DFT results

Mn9(PO4)8 [P-1] was studied in r2SCAN+U, where its nearest neighbours (P–O) equals 1.49 Å and its nearest neighbours (Mn–O) equals 1.83 Å.

Within r²SCAN, ScNiRhAl [No. 216] is found to have a nearest neighbours (Ni–Al) of 2.65 Å, a nearest neighbours (Sc–Ni) of 2.65 Å and a nearest neighbours (Sc–Rh) of 2.65 Å.

Within r²SCAN, Ta2NiAl3 [No. 166] is found to have a nearest neighbours (Ni–Al) of 2.45 Å and a nearest neighbours (Ta–Ta) of 2.88 Å.

Within r2SCAN+rVV10, AgPdCl3 [No. 12] is found to have a nearest neighbours (Pd–Cl) of 2.30 Å and a nearest neighbours (Ag–Cl) of 2.65 Å.

Mn3RhIr12 [P4/mmm] was studied in r²SCAN, where its nearest neighbours (Mn–Ir) equals 2.70 Å and its nearest neighbours (Rh–Ir) equals 2.70 Å.

V3W4Cr [No. 123] was studied in r²SCAN, where its nearest neighbours (W–Cr) equals 2.62 Å and its nearest neighbours (V–W) equals 2.64 Å.

Within r2SCAN+rVV10, C10H8N2O2 [No. 7] is found to have a nearest neighbours (H–O) of 1.04 Å, a nearest neighbours (C–H) of 1.07 Å, a nearest neighbours (C–O) of 1.23 Å, a nearest neighbours (C–N) of 1.31 Å and a nearest neighbours (C–C) of 1.36 Å.

AuV2Te6 [C2/m] was studied in r2SCAN+rVV10, where its nearest neighbours (V–Te) equals 2.63 Å and its nearest neighbours (Au–Te) equals 2.65 Å.

Pb3Zn3V2PoO14 [No. 150] was studied in r²SCAN, where its nearest neighbours (V–O) equals 1.68 Å, its nearest neighbours (Zn–O) equals 1.93 Å, its nearest neighbours (Po–O) equals 2.04 Å and its nearest neighbours (Pb–O) equals 2.36 Å.

Within r²SCAN, CaScAgAu [P4mm] is found to have a nearest neighbours (Sc–Au) of 2.85 Å, a nearest neighbours (Sc–Ag) of 2.95 Å and a nearest neighbours (Ca–Au) of 3.21 Å.

Within r2SCAN+rVV10, C12H10O16Tb2 [No. 2] is found to have a nearest neighbours (H–O) of 0.97 Å, a nearest neighbours (H–C) of 1.09 Å, a nearest neighbours (C–O) of 1.24 Å, a nearest neighbours (C–C) of 1.39 Å and a nearest neighbours (Tb–O) of 2.30 Å.

Within r²SCAN, U2CoC2H [No. 71] is found to have a nearest neighbours (Co–H) of 1.79 Å, a nearest neighbours (Co–C) of 1.96 Å and a nearest neighbours (U–C) of 2.28 Å.

CaBeO2 [No. 152] was studied in r²SCAN, where its nearest neighbours (Be–O) equals 1.61 Å and its nearest neighbours (Ca–O) equals 2.35 Å.

C10H6Cl2N2S2 [No. 2] was studied in r2SCAN+rVV10, where its nearest neighbours (C–H) equals 1.08 Å, its nearest neighbours (C–N) equals 1.30 Å, its nearest neighbours (C–C) equals 1.38 Å, its nearest neighbours (C–S) equals 1.73 Å and its nearest neighbours (C–Cl) equals 1.82 Å.

Within r²SCAN, BaPdIn [No. 198] is found to have a nearest neighbours (Pd–In) of 2.64 Å and a nearest neighbours (Ba–Pd) of 3.24 Å.

Within r²SCAN, Hf6MoPd [No. 139] is found to have a nearest neighbours (Hf–Mo) of 2.85 Å, a nearest neighbours (Hf–Pd) of 2.85 Å and a nearest neighbours (Hf–Hf) of 3.06 Å.

LaYAg2As4 [No. 99] was studied in r²SCAN, where its nearest neighbours (Ag–As) equals 2.75 Å, its nearest neighbours (As–As) equals 2.84 Å, its nearest neighbours (Y–As) equals 2.99 Å and its nearest neighbours (La–As) equals 3.05 Å.

Ba2PdSn2 [C2/m] was studied in r²SCAN, where its nearest neighbours (Pd–Sn) equals 2.72 Å, its nearest neighbours (Ba–Pd) equals 3.38 Å and its nearest neighbours (Ba–Sn) equals 3.48 Å.

Tl3BBr6 [No. 36] was studied in r2SCAN+rVV10, where its nearest neighbours (B–Br) equals 2.01 Å and its nearest neighbours (Tl–Br) equals 2.98 Å.

UH8C14O6 [No. 12] was studied in r2SCAN+rVV10, where its nearest neighbours (H–C) equals 1.08 Å, its nearest neighbours (C–O) equals 1.27 Å, its nearest neighbours (C–C) equals 1.38 Å and its nearest neighbours (U–O) equals 1.78 Å.

Within r2SCAN+rVV10, InGa2UBr8 [No. 10] is found to have a nearest neighbours (In–Br) of 2.58 Å, a nearest neighbours (U–Br) of 2.89 Å and a nearest neighbours (Ga–Br) of 2.96 Å.

SrCuBiSb [No. 129] was studied in r2SCAN+rVV10, where its nearest neighbours (Cu–Sb) equals 2.63 Å, its nearest neighbours (Bi–Bi) equals 3.17 Å and its nearest neighbours (Sr–Sb) equals 3.38 Å.

Within r²SCAN, NbFeGe [No. 38] is found to have a nearest neighbours (Fe–Ge) of 2.43 Å and a nearest neighbours (Nb–Ge) of 2.64 Å.

KLiSnF4 [P21/m] was studied in r²SCAN, where its nearest neighbours (Li–F) equals 1.80 Å, its nearest neighbours (Sn–F) equals 2.07 Å and its nearest neighbours (K–F) equals 2.61 Å.

Within r²SCAN, Hf2Zr2Ni2In5 [P2/m] is found to have a nearest neighbours (Ni–Ni) of 2.48 Å, a nearest neighbours (Hf–Ni) of 2.60 Å, a nearest neighbours (Zr–Ni) of 2.66 Å, a nearest neighbours (Ni–In) of 2.76 Å and a nearest neighbours (In–In) of 2.95 Å.

Pd5AgZn4 [P4/mmm] was studied in r²SCAN, where its nearest neighbours (Pd–Zn) equals 2.58 Å and its nearest neighbours (Pd–Ag) equals 2.84 Å.

Within r2SCAN+rVV10, Cs2SnSe2S [No. 12] is found to have a nearest neighbours (Sn–Se) of 2.47 Å, a nearest neighbours (Sn–S) of 2.49 Å and a nearest neighbours (Cs–Se) of 3.47 Å.

Within r²SCAN, Ba6In2P [No. 14] is found to have a nearest neighbours (Ba–P) of 3.07 Å and a nearest neighbours (Ba–In) of 3.71 Å.

Within r²SCAN, Zr2TaIr3 [No. 71] is found to have a nearest neighbours (Ta–Ir) of 2.65 Å and a nearest neighbours (Zr–Ir) of 2.77 Å.

Ti3VRh12 [No. 123] was studied in r²SCAN, where its nearest neighbours (Rh–Rh) equals 2.65 Å, its nearest neighbours (V–Rh) equals 2.65 Å and its nearest neighbours (Ti–Rh) equals 2.68 Å.

Within r²SCAN, Sr4ZnIn [No. 123] is found to have a nearest neighbours (Sr–Zn) of 3.39 Å and a nearest neighbours (Sr–In) of 3.48 Å.

WMoTe3Se [No. 156] was studied in r2SCAN+rVV10, where its nearest neighbours (Mo–Se) equals 2.57 Å, its nearest neighbours (Mo–Te) equals 2.71 Å and its nearest neighbours (W–Te) equals 2.71 Å.